Computed values

| compound | symmetry | functional | result |
|---|---|---|---|
| LaIrCu4 | Cmmm | DFT (r2SCAN) | Drude plasma energy ħΩ_p 4.21 eV; √⟨v_F²⟩ 6.04 ×10⁵ m/s; resistivity–mean free path product (ρλ) 17.7 ×10⁻¹⁶ Ω m²; lowest Drude plasma frequency 2.98 eV; maximum plasma energy ħω_p 5.35 eV; resistivity × MFP along the best axis 11.2 ×10⁻¹⁶ Ω m² |
| Sc6Au5In | Immm | DFT (r2SCAN) | Drude plasma energy ħΩ_p 4.04 eV; √⟨v_F²⟩ 4.67 ×10⁵ m/s; resistivity–mean free path product (ρλ) 14.8 ×10⁻¹⁶ Ω m²; lowest Drude plasma frequency 3.92 eV; maximum plasma energy ħω_p 4.27 eV; resistivity × MFP along the best axis 13.7 ×10⁻¹⁶ Ω m² |
| CmAs | Fm-3m | r2SCAN+rVV10 | Drude plasma energy ħΩ_p 2.09 eV; √⟨v_F²⟩ 7.13 ×10⁵ m/s; resistivity–mean free path product (ρλ) 84.7 ×10⁻¹⁶ Ω m²; spin polarization of the current 95 % |
| SrAl3 | Pmmn | DFT (r2SCAN) | Drude plasma energy ħΩ_p 4.62 eV; √⟨v_F²⟩ 7.54 ×10⁵ m/s; resistivity–mean free path product (ρλ) 18.7 ×10⁻¹⁶ Ω m²; lowest Drude plasma frequency 1.94 eV; maximum plasma energy ħω_p 5.78 eV; resistivity × MFP along the best axis 13.3 ×10⁻¹⁶ Ω m² |
| Sc6PdZn3 | P21/m | DFT (r2SCAN) | Drude plasma energy ħΩ_p 1.64 eV; √⟨v_F²⟩ 1.67 ×10⁵ m/s; resistivity–mean free path product (ρλ) 33.5 ×10⁻¹⁶ Ω m²; lowest Drude plasma frequency 1.43 eV; maximum plasma energy ħω_p 1.79 eV; resistivity × MFP along the best axis 28.3 ×10⁻¹⁶ Ω m² |
| La2Fe3 | P-3m1 | r2SCAN+rVV10 | Drude plasma energy ħΩ_p 2.27 eV; √⟨v_F²⟩ 2.15 ×10⁵ m/s; resistivity–mean free path product (ρλ) 23.6 ×10⁻¹⁶ Ω m²; lowest Drude plasma frequency 1.28 eV; maximum plasma energy ħω_p 2.62 eV; resistivity × MFP along the best axis 18.0 ×10⁻¹⁶ Ω m² |
| TiCrCo | Imma | DFT (r2SCAN) | Drude plasma energy ħΩ_p 3.42 eV; √⟨v_F²⟩ 2.75 ×10⁵ m/s; resistivity–mean free path product (ρλ) 12.0 ×10⁻¹⁶ Ω m²; lowest Drude plasma frequency 3.37 eV; maximum plasma energy ħω_p 3.50 eV; resistivity × MFP along the best axis 11.4 ×10⁻¹⁶ Ω m² |
| CaCuSb | P63/mmc | DFT (r2SCAN) | Drude plasma energy ħΩ_p 0.39 eV; √⟨v_F²⟩ 2.75 ×10⁵ m/s; lowest Drude plasma frequency 0.23 eV; maximum plasma energy ħω_p 0.44 eV; resistivity × MFP along the best axis 896 ×10⁻¹⁶ Ω m² |
| Ca6NiAg2 | P21/c | DFT (r2SCAN) | Drude plasma energy ħΩ_p 2.27 eV; √⟨v_F²⟩ 3.41 ×10⁵ m/s; resistivity–mean free path product (ρλ) 35.3 ×10⁻¹⁶ Ω m²; lowest Drude plasma frequency 1.95 eV; maximum plasma energy ħω_p 2.45 eV; resistivity × MFP along the best axis 31.4 ×10⁻¹⁶ Ω m² |
| Zn11GaSn | C2/m | DFT (r2SCAN) | Drude plasma energy ħΩ_p 6.83 eV; √⟨v_F²⟩ 9.88 ×10⁵ m/s; resistivity–mean free path product (ρλ) 11.3 ×10⁻¹⁶ Ω m²; lowest Drude plasma frequency 6.30 eV; maximum plasma energy ħω_p 7.49 eV; resistivity × MFP along the best axis 10.1 ×10⁻¹⁶ Ω m² |
| Hf2ZrGe | Cmcm | DFT (r2SCAN) | Drude plasma energy ħΩ_p 3.35 eV; √⟨v_F²⟩ 3.63 ×10⁵ m/s; resistivity–mean free path product (ρλ) 16.2 ×10⁻¹⁶ Ω m²; lowest Drude plasma frequency 2.13 eV; maximum plasma energy ħω_p 4.42 eV; resistivity × MFP along the best axis 9.40 ×10⁻¹⁶ Ω m² |
| Sr3Pd20Si6 | Fm-3m | DFT (r2SCAN) | Drude plasma energy ħΩ_p 3.03 eV; √⟨v_F²⟩ 4.14 ×10⁵ m/s; resistivity–mean free path product (ρλ) 23.5 ×10⁻¹⁶ Ω m² |
| Zr2Fe2Rh2GaAl | P-4m2 | DFT (r2SCAN) | Drude plasma energy ħΩ_p 2.90 eV; √⟨v_F²⟩ 3.61 ×10⁵ m/s; resistivity–mean free path product (ρλ) 22.7 ×10⁻¹⁶ Ω m²; lowest Drude plasma frequency 2.71 eV; maximum plasma energy ħω_p 3.26 eV; resistivity × MFP along the best axis 18.5 ×10⁻¹⁶ Ω m² |
| bilayer iridate Sr3Ir2O7 | I4/mmm | DFT (r2SCAN) | Drude plasma energy ħΩ_p 2.81 eV; √⟨v_F²⟩ 3.35 ×10⁵ m/s; resistivity–mean free path product (ρλ) 21.9 ×10⁻¹⁶ Ω m²; lowest Drude plasma frequency 0.20 eV; maximum plasma energy ħω_p 3.44 eV; resistivity × MFP along the best axis 14.6 ×10⁻¹⁶ Ω m² |
| Ti6Mn5Fe | Immm | DFT (r2SCAN) | Drude plasma energy ħΩ_p 4.45 eV; √⟨v_F²⟩ 3.51 ×10⁵ m/s; resistivity–mean free path product (ρλ) 9.56 ×10⁻¹⁶ Ω m²; lowest Drude plasma frequency 4.27 eV; maximum plasma energy ħω_p 4.63 eV; resistivity × MFP along the best axis 8.36 ×10⁻¹⁶ Ω m² |
| Y2CoNiSn4 | Pm | DFT (r2SCAN) | Drude plasma energy ħΩ_p 1.78 eV; √⟨v_F²⟩ 3.16 ×10⁵ m/s; resistivity–mean free path product (ρλ) 55.7 ×10⁻¹⁶ Ω m²; lowest Drude plasma frequency 1.30 eV; maximum plasma energy ħω_p 2.06 eV; resistivity × MFP along the best axis 46.3 ×10⁻¹⁶ Ω m² |